formula	space group	system	theory	remark	a_iso(¹⁷O) [MHz]	¹⁷O anisotropic HFCC A_aniso (A∥ = A_iso + 2A_aniso) [MHz]	¹⁷O quadrupole coupling constant [MHz]	Voronoi atomic spin population ρ [electrons]
alpha-Al2O3	R-3c, No. 167	Ca-vacancy pair (Ca_Al–V_Al), charge -3, spin 1/2, about C1 symmetry, nucleus: O with 4 Al at 1.87 to 2.05 Å, 2.74 Å from the atom with the most spin	DD-PBE0 on HSE06 geometries	-	-6.46	-5.08	1.73	0.026
ferroelectric orthorhombic HfO2	-	Mg-Ta pair (Mg_Hf–Ta_Hf), charge 0, spin 1/2, about C1 symmetry, nucleus: O with 2 Hf at 1.99 to 2.08 Å and 1 Mg at 2.14 Å, 2.66 Å from the atom with the most spin	DD-PBE0 on HSE06 geometries	this charge is never the stable one; the electron may be partly the host's own	-6.34	-7.20	-1.10	0.040
m-ZrO2	-	Mg-Ta pair (Mg_Zr–Ta_Zr), charge 0, spin 1/2, about C1 symmetry, nucleus: O with 3 Zr at 2.06 to 2.22 Å, 2.64 Å from the atom with the most spin	DD-PBE0 on HSE06 geometries	this charge is never the stable one	-14.0	-11.5	-1.48	0.067
HfZrO4	Pc	Si on Hf's site next to a vacancy of O, polar orthorhombic phase, Hf and Zr in alternate (001) planes, charge +1, spin 1/2, on the O site with 2 Hf and 2 Zr at a mean 2.19 Å, about C1 symmetry, nucleus: O with 2 Hf at 2.14 to 2.20 Å and 2 Zr at 2.15 to 2.26 Å, 2.2 Å from the atom with the most spin	DD-PBE0 on HSE06 geometries	this charge is never the stable one	-10.7	-3.66	-1.27	0.057
β-Ga2O3	C2/m, No. 12	Li-N pair (Li_Ga–N_O), charge 0, spin 1/2, on the O site with 3 Ga at a mean 1.91 Å and the Ga site with 6 O at a mean 2.00 Å, about C1 symmetry, nucleus: O with 3 Ga at 1.83 to 1.99 Å, 2.63 Å from the atom with the most spin	DD-PBE0 on HSE06 geometries	-	-7.11	-3.89	5.09	0.021